Computed values

Crystal	Symmetry	Method	NN Si–Si separation [angstrom]	Nearest-neighbour bond length d(Y–Si) [angstrom]	Nearest-neighbour bond length d(Y–Sb) [angstrom]
Y5Si2Sb2	Cmce	r2SCAN+rVV10	2.93	2.94	3.09